First-principles data

According to r²SCAN, an O atom (bonded to 1 In and 2 Ga; 2.97 Å from the defect) at an O vacancy holding one H (charge +1; as H on metal; the missing O was bonded to 1 In and 2 Ga; nearest metals Ga at 1.7 Å, In at 2.2 Å, Ga at 2.5 Å, Zn at 3.0 Å and Ga at 3.5 Å) in amorphous InGaZnO<sub>4</sub> with a low mass density of 5.53 g cm⁻³ (remark: such values missed their lab check; a learned potential made the glass) has a ¹⁷O quadrupolar coupling constant C_Q of 3.80 MHz and an asymmetry parameter η of the electric field gradient tensor of 0.65.